Ti4In2C [I4_1/amd], point defect Mo_{Ti} (13-fold site), on 1 of 16 sublattice sites
functional: HSE06
density of states within about 0.4 eV of the Fermi level: 0.477 states/eV per atom

rutile WO2 [P42/mnm], S substituting for O, 6.25% S
functional: WC
remark: doubtful: the cells may differ in a second way, such as a distortion that only some of them made, so their differences needn't come from the stated change
density of states within about 0.4 eV of the Fermi level: 0.311 states/eV per atom

W2Ag2CuAl3 [P4mm]
functional: HSE06
density of states within about 0.4 eV of the Fermi level: 0.408 states/eV per atom

NiAuSnSb [P3m1]
functional: r²SCAN
density of states within about 0.4 eV of the Fermi level: 0.420 states/eV per atom

Ta4AlC3 MAX phase
functional: HISS
density of states within about 0.4 eV of the Fermi level: 0.268 states/eV per atom

La2Pt2In [P4/mbm]
functional: r²SCAN
density of states within about 0.4 eV of the Fermi level: 0.602 states/eV per atom

Ru5CuAl6 [Immm], neutral O interstitial, 24-atom cell
functional: PBEsol
density of states within about 0.4 eV of the Fermi level: 0.486 states/eV per atom

Nb4AlC3 MAX phase
functional: TM
density of states within about 0.4 eV of the Fermi level: 0.315 states/eV per atom

TaMn2Si [Fm-3m], Zn substituting for Si, 1 in 8
functional: r²SCAN
density of states within about 0.4 eV of the Fermi level: 0.593 states/eV per atom
spin polarisation near the Fermi level: -93.95 %
net spin moment of the cell: 10 μB
largest spin moment on one atom: 1.055 μB

LaCr2SiGeC [P4mm]
functional: mBEEF
density of states within about 0.4 eV of the Fermi level: 0.515 states/eV per atom
spin polarisation near the Fermi level: -6.73 %
largest spin moment on one atom: 1.647 μB

Y2Au3Al4Sn [C222]
functional: HISS
density of states within about 0.4 eV of the Fermi level: 0.241 states/eV per atom

VSnS4 [Pmn21]
functional: r2SCAN+rVV10
density of states within about 0.4 eV of the Fermi level: 0.327 states/eV per atom
spin polarisation near the Fermi level: 76.76 %
largest spin moment on one atom: 1.161 μB

Ge8Si5C3 [Cm]
functional: r2SCAN+SOC
density of states within about 0.4 eV of the Fermi level: 0.094 states/eV per atom

HfTa3C2 [P6_3/mmc]
functional: r²SCAN
density of states within about 0.4 eV of the Fermi level: 0.553 states/eV per atom

HfZr4TiN6 [Pm], neutral point defect V_{N} (next to 2 Hf, 1 Ti and 3 Zr), 24-atom supercell
functional: r2SCAN+SOC
density of states within about 0.4 eV of the Fermi level: 0.354 states/eV per atom

Hg2NiTeO6 [R-3], neutral point defect Te_{Hg}, 40-atom supercell
functional: PBEsol
remark: not the ground state; doubtful: the moment doesn't fit the electron count, so bands are partly filled on this k-mesh
density of states within about 0.4 eV of the Fermi level: 0.143 states/eV per atom
spin polarisation near the Fermi level: -48.41 %
net spin moment of the cell: 7.151 μB
largest spin moment on one atom: 1.485 μB